First-principles data

wurtzite AlN, Ni replacing Al (Ni_Al), charge -2, spin 1/2, about Cs symmetry, nucleus: Ni with 4 N at 2.06 to 2.18 Å, part of the defect and with the most spin by PBEsol on HSE06 geometries (remark: transition-metal guests' couplings missed their lab check; much of the isotropic part may be the PAW potential's error; the orbital term is left out, and may be large) → isotropic ⁶¹Ni hyperfine coupling a 44.8 MHz